gas-phase reaction Pt(CH3)2(CO)2 → Pt(CH3)2(CO) + CO / CCSD(T)//PBE0-D3(BJ) (remark: not checked against measurements) / reaction enthalpy at 298 K: 132.8 kJ/mol
the gas-phase protolysis SiCl4 + HN(CH3)2 → SiCl3N(CH3)2 + HCl / r2SCAN-D4//ωB97X-D3(BJ) / enthalpy of reaction at 298 K: 12.1 kJ/mol
gas-phase reaction Nb(OtBu)5 + NH3 → Nb(NH2)(OtBu)4 + tBuOH / ωB97M(2)//PBE0-D3(BJ) (remark: not checked against measurements) / reaction enthalpy at 298 K: 43.6 kJ/mol
gas-phase reaction CoCp(chd) + NH3 → Co(NH2)(chd) + CpH, chd: 1,3-cyclohexadiene / ωB97M-V//PBE0-D3(BJ) (remark: not checked against measurements; unsure, as CCSD(T) disagrees; a ground state's spin is unsure) / reaction enthalpy at 298 K: 166.7 kJ/mol / ΔGr at 298 K and 1 bar: 148 kJ/mol / ΔGr at 500 K and 1 bar: 134 kJ/mol / ΔGr at 700 K and 1 bar: 120 kJ/mol
the gas-phase reaction MoH2Cp2 + Si(NH2)4 → MoH(NH2)Cp2 + SiH(NH2)3, second reactant: a molecular model of an amino group; surface modeled: silicon nitride / PBE0-D3(BJ)//ωB97X-D3(BJ) (remark: not checked against measurements) / enthalpy of reaction at 298 K: 138.9 kJ/mol
the gas-phase reaction Al(N(CH3)2)2F → Al(N(CH3)2)(CH3N)F + CH3 / CCSD(T)//PBE0-D3(BJ) (remark: not checked against measurements) / reaction enthalpy at 298 K: 365.2 kJ/mol
gas-phase reaction B(OtBu)3 → B(OH)(OtBu)2 + Me2C=CH2 / PBE0-D3(BJ) (remark: not checked against measurements) / reaction enthalpy at 298 K: 61.1 kJ/mol / ΔS of reaction at T = 298 K and p = 1 bar: 198 J/(mol K)
gas-phase reaction Cu(OMe) → CuH + HCHO / PBE0-D3(BJ) (remark: not checked against measurements) / reaction enthalpy at 298 K: 77.6 kJ/mol / ΔS of reaction at T = 298 K and p = 1 bar: 129 J/(mol K)